{"formula": "aqueous Si–Si bond cleavage in Si(SiH3)(OH)2-SiH3 (a cluster model of silicon) by H2O with the assistance of HF", "case": "3 further explicit waters, etchant at 1 mol/L, an alternative to the lowest path found, associative path", "xc": "r²SCAN-D4/SMD//B3LYP-D4", "remark": "this method missed its lab check", "Δ‡G at 25 °C (greatest increase from the reactants or any preceding local minimum) [kJ/mol]": 95.3}
{"formula": "polar Pca21 HfO2 containing 6.25 La atoms per 100 cation sites and 1.56 compensating vacancies per 100 O sites (dopants successively filling adjacent cation sheets normal to [001])", "case": "stress-free, Hf30La2O63 cell, uniform polarization reversal with oxygen crossing the cation planes, through Pbcm", "xc": "r²SCAN+rVV10", "cell volume per cation at the saddle point [Å³]": 33.09, "calculated energy gap (at the transition state) [eV]": 3.73}
{"formula": "wurtzite AlN with Zn on 8.33% of the cation sites and Ti on 8.33% of the cation sites", "case": "(0001) film at 0% biaxial strain, one quasi-random Al40Zn4Ti4N48 cell", "xc": "r²SCAN+rVV10", "effective CN of Al": 4.0, "average bond length of Al [Å]": 1.889, "effective CN of Zn": 4.0, "average bond length of Zn [Å]": 2.026, "effective CN of Ti": 4.0, "average bond length of Ti [Å]": 1.922}
{"formula": "bare (001) surface of monoclinic HfO2", "case": "surface O atom (bonded to 4 Hf; 2.8 Å below the adsorbate-free surface's top heavy atom) beside reacted H2O (split into OH (on Hf) and H (on O)), coverage 0.95 per nm²", "xc": "HSE06 ΔSCF on r²SCAN+rVV10 geometries", "remark": "its lab check passed, but had no case like this; the surface is metastable, as it has a lower form; other products may be lower", "EB(O 1s) (adsorbate-free surface E_vac = 0, calibrated to one experimental line) [eV]": 536.31, "oxygen 1s core-electron binding energy shift (ΔCEBE) from the same level in the substrate [eV]": 0.26}
{"formula": "Pca2₁ ZrO2 with 3.12% Ba on cation sites, compensated by vacancies on 1.56% of O sites", "case": "(111) film at -2% biaxial strain, one quasi-random Zr31BaO63 cell, uniform polarization reversal through the tetragonal structure", "xc": "r²SCAN+rVV10", "remark": "not checked against measurements; the tetragonal structure is distorted; the reversed state isn't stable", "ΔE‡ to reach the t phase [meV per formula unit]": 41.7}
{"formula": "gaseous SiCpF2", "case": "name: (cyclopentadienyl)difluorosilicon", "xc": "r²SCAN-D4//ωB97X-D3(BJ)", "remark": "not checked against measurements", "first vertical ionization energy [eV]": 8.82, "adiabatic ionisation energy to the rearranged cation [eV]": 6.64, "vertical EA [eV]": 1.06, "adiabatic electron affinity EA_ad (anion undergoes rearrangement) [eV]": 2.06, "vertical electron detachment energy of the rearranged anion [eV]": 2.80}
{"formula": "Ni solutes at the symmetric Σ11 (113)[1-10] tilt boundary in fcc Rh", "case": "substituting for Rh, 8.35 solute atoms per nm²", "xc": "LDA + Landauer transport", "remark": "the same calculation in r2SCAN missed its lab check on pure metals' clean boundaries; what a magnetic solute adds depends strongly on the functional; the functionals differ on the solute's moment; may not be converged; its magnetic state is unsure", "specific resistance of the spin-up channel [fΩ m²]": 0.559, "RA of the spin-down channel alone [fΩ m²]": 0.559}
{"formula": "Os (osmium)", "sg": "P63/mmc", "case": "freestanding [0001]-oriented nanowire, 1 nm in diameter,, 24 atoms per repeat, 300 K, current along the wire", "xc": "PBEsol on rescaled r²SCAN geometries", "remark": "not checked against measurements; functionals differ widely on its moments", "ballistic conductance at E − EF = -0.2 eV [G₀]": 7.88, "ballistic conductance at E − EF = -0.1 eV [G₀]": 10.6, "ballistic conductance at E − EF = +0.1 eV [G₀]": 13.0, "ballistic conductance at E − EF = +0.2 eV [G₀]": 13.2}
{"formula": "the aqueous cleavage of the Si-O bond of Si(OH)3-OAs(OH)2 (a cluster model of arsenic-doped oxide) by H3PO4", "case": "3 further explicit waters, etchant at 1 mol/L, associative path", "xc": "PBE0-D3(BJ)/SMD//B3LYP-D4", "remark": "this method missed its lab check", "Δ‡G at 25 °C (greatest increase from the reactants or any preceding local minimum) [kJ/mol]": 61.2, "decadic logarithm of the Eyring–Polanyi rate per bond in s⁻¹ at 25 °C with etchant at 1 mol dm⁻³": 2.1}
{"formula": "reaction AlH3(N(CH3)3)* → AlH3* + N(CH3)3* on Al/Ni-terminated NiAl(110) precovered with 1.2 acac per nm²", "case": "1.64 nm² cell, acac: acetylacetonate", "xc": "r²SCAN+rVV10//rev-vdW-DF2", "remark": "the same calculation in rev-vdW-DF2 missed its lab check on clean surfaces' barriers; only an estimate, as no saddle converged", "activation energy (Ea) relative to the adsorbed reactant state [eV]": 0.77, "transition-state level on the energy profile, with the gas-phase reactant as zero [eV]": -1.44}
{"formula": "bare Mo(110)", "case": "N atom (in C6H16NSi; bonded to 2 C and Si) of reacted SiH3(NiPr2) (split into C6H16NSi (on Mo) and H (on Mo)), coverage 0.89 per nm²", "xc": "r²SCAN+rVV10", "remark": "other products may be lower", "d_N-C [Å]": 1.47, "d_N-Si [Å]": 1.70, "vertical position with respect to the top non-H surface atom prior to adsorption [Å]": 3.5}
{"formula": "C", "sg": "Fd-3m", "case": "Bi on C's site at the coherent twin boundary on (111), charge 0, with its carrier, as in a heavily doped crystal", "xc": "r2SCAN meta-GGA", "Bader charge on Bi at the site closest to the fault plane [e]": 1.51, "d_min(Bi–X) at the site nearest the fault plane, X = any neighboring atom [Å]": 1.964, "net atomic charge of Bi from Bader analysis, far from the fault [e]": 1.53, "dNN(Bi) far from the fault [Å]": 1.96, "V_rel (far from the fault) [Å³]": 20.7}
{"formula": "amorphous Si3N4 with surface densities of 4.3 NH2 and 4.3 NH per nm²", "case": "reaction NH2* + benzotriazole → C6H4N3* + NH3, 1.16 nm² cell", "xc": "r²SCAN+rVV10", "remark": "its edge-sharing tetrahedra may be unusually reactive; one patch of a glass that a learned potential made; the slab has a lower form", "d(Si–N) of the new bond in the product [Å]": 1.81}
{"formula": "Ir(111)-(2×2) with 0.25 ML of O in fcc sites", "case": "C atom (bonded to 3 H and N; one of 8 alike) of intact adsorbed Hf(NMe2)4, coverage 0.98 per nm²", "xc": "RPBE ΔSCF on r²SCAN+rVV10 geometries", "remark": "its lab check passed, but had no case like this", "C 1s core-electron binding energy (CEBE) from EF on a scale anchored to one measured line [eV]": 284.45}
{"formula": "SiO2 on polar 4H-SiC surfaces", "case": "C atom (bonded to 1 H at 1.08 Å and 3 Si at 1.86 to 1.88 Å; bonded to the added H; 3.9 Å into the 4H-SiC from the interface at the Si face (0001) of 4H-SiC) (the higher in binding energy of 2 such) at a Si vacancy with added 4 H (charge 0; 3.2 Å into the 4H-SiC from the interface at the Si face (0001) of 4H-SiC) in a stack", "xc": "r²SCAN ΔSCF on HSE06 geometries", "remark": "atoms' shifts narrowly missed their lab check; one small model of the interface", "C 1s binding energy shift with respect to the average in the interior of defect-free 4H-SiC [eV]": 0.09}
{"formula": "acid hydrolysis of the Si–C bond in Si(OH)3-CH2SiH3 (a cluster model of SiC or SiCO) by H3O⁺ in aqueous solution", "case": "3 further explicit waters, etchant at 1 mol/L, dissociative path", "xc": "r²SCAN-D4/SMD//B3LYP-D4", "remark": "this method missed its lab check; probably too high, as the hydronium must stay beside the bond", "Gibbs free energy of association of the separated reactants into the reactant complex at 25 °C [kJ/mol]": 21.2, "relative Gibbs free energy of transition state 1 (H transfer, 25 °C, separated reactants = 0) [kJ/mol]": 146.1, "Gibbs free energy of the first intermediate (bond intact) relative to the separated reactants at 25 °C [kJ/mol]": 129.1, "Gibbs energy at 25 °C of the second transition state, where the Si–C bond is cleaved and hydrogen is transferred, referenced to infinitely separated reactants [kJ/mol]": 133.7, "free-energy change at 25 °C from the separated reactants to the second intermediate (in which the bond is broken and the site left vacant) [kJ/mol]": 116.7, "Gibbs energy of the third intermediate relative to the separated reactants (with the bond broken and nothing in its place, 25 °C) [kJ/mol]": 101.5}
{"formula": "corundum (aluminium oxide)", "case": "N atom occupying an O lattice site, in its lowest form at each charge", "xc": "HSE06 hybrid DFT", "remark": "the supercell may bias an open shell's anisotropy; not checked against measurements", "defect level E(0/-1) − Ev, hydrostatic strain with ΔV/V₀ = -1.5% [eV]": 2.959, "defect level E(0/-1) − Ev, hydrostatic strain with ΔV/V₀ = +1.5% [eV]": 2.916, "ε(0/-1) − E_VBM at -2% biaxial (001) strain [eV]": 2.944, "ε(0/-1) − E_VBM at +2% biaxial (001) strain [eV]": 2.734, "(0/-1) charge transition level above the VBM at -1% strain under uniaxial stress along [100], most favorable defect orientation [eV]": 2.937, "(0/-1) charge transition level above the VBM at +1% strain under uniaxial stress along [100], most favorable defect orientation [eV]": 2.915}
{"formula": "fluorinated wurtzite ZnO(10-10), with 11.9 F per nm²", "case": "ligand transfer F* + TiCl4 → Cl* + TiFCl3, which hands Cl to a top Zn atom (originally bonded to 4 F and 1 O), 1.34 nm² cell", "xc": "HSE06-D3(BJ)//r²SCAN+rVV10", "remark": "r2SCAN+rVV10 missed its lab check on barriers; a higher saddle may lie on the way; a lower path may exist; the barrier may be largely the molecule's release from another site; the saddle covers only part of the step; the surface is metastable, as it has a lower form", "ETS relative to the separated reactants [eV]": -0.67, "reverse activation energy from an intermediate [eV]": 0.91}
{"formula": "YF3(010) surface", "case": "ligand transfer F* + SiCl2(CH3)2 → Cl* + SiFCl(CH3)2, which hands Cl to a top Y atom (originally bonded to 8 F), 1.66 nm² cell", "xc": "r²SCAN+rVV10", "remark": "the saddle covers only a later part of the step", "qTS(F) of the reacting atom (Bader) [e]": -0.90, "qTS(Si) of the reacting atom (Bader) [e]": 3.01, "qTS(Cl) of the reacting atom (Bader) [e]": -0.72}
{"formula": "clean Si(001)-2×1, calculated in a cell of four dimers", "case": "neutral C atom on Si's site, 1.18 nm² cell", "xc": "r²SCAN+rVV10", "change in the cell's outward dipole (with C in the top atomic layer, from the slab with C in the ninth atomic layer) [e Å]": 0.07, "change in the cell's outward dipole (with C in the second atomic layer, from the slab with C in the ninth atomic layer) [e Å]": -0.02, "change in the cell's outward dipole (with C in the third atomic layer (between the dimer rows), from the slab with C in the ninth atomic layer) [e Å]": 0.04, "change in the cell's outward dipole (with C in the third atomic layer (under a dimer row), from the slab with C in the ninth atomic layer) [e Å]": -0.02, "change in the cell's outward dipole (with C in the fourth atomic layer (between the dimer rows), from the slab with C in the ninth atomic layer) [e Å]": -0.02, "change in the cell's outward dipole (with C in the fourth atomic layer (under a dimer row), from the slab with C in the ninth atomic layer) [e Å]": 0.02}
{"formula": "OH-covered a-Ta2O5 with 4.7 OH nm⁻²", "case": "reaction O-H* + Ti(OiPr)4 → O-Ti(OiPr)3* + iPrOH (first ligand exchange), 1.27 nm² cell", "xc": "ωB97M-V//r²SCAN+rVV10", "remark": "r2SCAN+rVV10 missed its lab check on barriers; one patch of a glass that a learned potential made", "ΔE‡ (from the adsorbed state) [eV]": 0.82, "TS energy vs. separated reactants [eV]": -1.58, "energy barrier of the reverse surface reaction, from adsorbed products [eV]": 0.55, "overall activation energy, largest rise from any state to a later one, with desorption included [eV]": 1.25}
{"formula": "W-substituted R3m InGaZnO4 (In-site fraction 6.25%, dopant density 7.7×10²⁰ cm⁻³)", "case": "crystal with Ga and Zn in separate layers, periodic array of neutral dopants, at the undoped r2SCAN lattice, site symmetry 3m, no spin-orbit coupling", "xc": "TASK on r²SCAN geometries", "remark": "not checked against measurements; dopant states pin the Fermi level, so the carrier count is an estimate", "mean energy of the majority-spin W d level in the conduction band (above the valence band edge) [eV]": 3.04, "bottom of the majority-spin W d level in the conduction band (above the valence band edge) [eV]": 2.87, "top of the majority-spin W d level in the conduction band (above the valence band edge) [eV]": 3.12, "filling of the majority-spin W d level in the conduction band [%]": 94, "share on W of the majority-spin W d level in the conduction band [%]": 76}
{"formula": "c-elemental silicon", "case": "pair made of C on a lattice site and Pt on a lattice site, charge -1, spin 1/2, about Cs symmetry, nucleus: C with 3 Si at 1.93 Å and 1 Pt at 2.19 Å, part of the defect, 2.19 Å from the atom with the most spin", "xc": "PBEsol on HSE06 geometries", "¹³C Fermi contact term a [MHz]": -2.62, "¹³C anisotropic hyperfine parameter b (A∥ = a + 2b) [MHz]": 1.40, "N↑ − N↓ in the atom's Voronoi cell [electrons]": 0.018}
{"formula": "the gas-phase reaction In(CF3)Cl2 → In(CF3)Cl + Cl", "xc": "a collision-limit estimate on ωB97M-V//PBE0-D3(BJ)", "remark": "not checked against measurements", "common logarithm of an upper bound on the high-pressure-limit rate constant in s⁻¹ at 200 °C": -24.2, "common logarithm of an upper bound on the high-pressure-limit rate constant in s⁻¹ at 300 °C": -17.0, "common logarithm of an upper bound on the high-pressure-limit rate constant in s⁻¹ at 400 °C": -12.0}
{"formula": "SnO2 (P42/mnm) heavily doped with Ti to 1.7×10²¹ cm⁻³ (6.25% substitution of Sn)", "case": "periodic array of neutral dopants, at the undoped r2SCAN lattice, no spin-orbit coupling", "xc": "r2SCAN meta-GGA", "remark": "not checked against measurements", "mean energy of the lowest Ti d level in the conduction band (above the valence band edge) [eV]": 2.88, "bottom of the lowest Ti d level in the conduction band (above the valence band edge) [eV]": 2.81, "top of the lowest Ti d level in the conduction band (above the valence band edge) [eV]": 2.92, "filling of the lowest Ti d level in the conduction band [%]": 0.0, "share on Ti of the lowest Ti d level in the conduction band [%]": 79}
{"formula": "single gas-phase pair of neutral Zr and Ba atoms", "case": "lowest electronic state found, head-on collision, by centre-of-mass energy", "xc": "scalar-relativistic r²SCAN", "remark": "not checked against measurements; r2SCAN's free Zr atom has a configuration that isn't the lowest in CCSD(T)", "closest-approach distance at 1 eV [Å]": 2.188, "closest-approach distance at 3 eV [Å]": 2.048, "closest-approach distance at 10 eV [Å]": 1.818, "closest-approach distance at 30 eV [Å]": 1.564, "closest-approach distance at 100 eV [Å]": 1.260}
{"formula": "layered hexagonal (held flat) GaN with Yb on 25% of the cation sites", "case": "stress-free, one quasi-random Ga36Yb12N48 cell", "xc": "HSE06 on r²SCAN+rVV10 geometries", "remark": "not checked against measurements; 4f levels left out", "VBM relative to wurtzite, aligned at the anions [eV]": 0.79, "conduction band edge position relative to the wurtzite conduction band edge, aligned at the anions [eV]": -0.10}
{"formula": "reaction SiF2Cl2(g) → SiF2Cl(g) + Cl(g)", "xc": "ωB97M-V//ωB97X-D3(BJ)", "remark": "not checked against measurements", "BDE at 0 K [eV]": 4.99}
{"formula": "In-Zn-O in the amorphous phase (In:Zn at. ratio 1:2)", "case": "O atom (bonded to 1 In and 3 Zn at 1.94 to 2.14 Å) (the lower in coupling of 2 such), defect-free, quenched sample 2", "xc": "r²SCAN with semicore states", "remark": "such values missed their lab check; a learned potential made the glass", "¹⁷O quadrupole coupling constant (C_Q) [MHz]": 2.89}
{"formula": "reduced-density amorphous InGaZnO4 (ρ = 5.24 g cm⁻³)", "case": "O atom (bonded to 1 In and 3 Zn; 3.07 Å from the defect) at an O vacancy (charge 0; the missing O was bonded to 1 Ga and 2 Zn; nearest metals Ga at 1.6 Å, Zn at 1.7 Å, Zn at 2.1 Å, Zn at 2.9 Å and Ga at 3.0 Å)", "xc": "LAK on r²SCAN geometries", "remark": "such values missed their lab check; a learned potential made the glass; includes a lasting rearrangement of the glass", "¹⁷O quadrupole coupling constant (C_Q) [MHz]": 1.71}
{"formula": "zinc-blende AlP", "sg": "F-43m", "case": "Na on Al's site, charge -2, no free-carrier scattering", "xc": "HSE06 (partly with r²SCAN force constants) + T-matrix and Boltzmann transport", "remark": "the same calculation in r2SCAN missed its lab check on dopants that give free carriers; the defect's scattering is probably a little low", "critical defect concentration for a 10% drop in κL at 300 K [cm⁻³]": 3.8e+18, "critical defect concentration for a 50% drop in κL at 300 K [cm⁻³]": 6.8e+19}
{"formula": "TS of the ligand exchange SiHCl3(g) + Al(CH3)3(g) → SiCl3CH3(g) + AlH(CH3)2(g)", "case": "singlet path", "xc": "ωB97X-D3(BJ)", "absolute value of the imaginary frequency [cm-1]": 81, "silicon–aluminum interatomic distance for the additional bond joining the reactants [Å]": 2.62, "Si-Al MBO (additional reactant–reactant bond)": 0.29, "Hirshfeld charge of the first reactant fragment [e]": -0.17}